DFT results

Formula, Symmetry, Theory, Remark, Surface energy [J/m2]
hexagonal NaSrP (11-20) surface, "P-62m, #189", r²SCAN, may be polar, 0.8
cubic SrO2 (100) surface, "Pa-3, #205", r²SCAN, -, 0.6